Calculated properties

crystal  symmetry  case  theory  remark  result  expt.
Nb$_{7}$Co$_{6}$ μ phase  -  under biaxial strain of +4.5% in the (0001) plane  GGA-PBE  -  density of states N(E) averaged over approximately E$_{F}$ ± 0.4 eV 1.157 states/eV per atom; E$_{strain}$ 57.47 meV atom⁻¹; avg. in-plane stress (+ = tension) 13.68 GPa  -
SiC  P-6m2  -  GGA-PBEsol  doubtful  hole effective mass m$_{h}$* harmonically averaged over directions 0.719 mₑ  SiC (alpha, wurtzite, P63mc): hole mass = 1 m_e (300 K)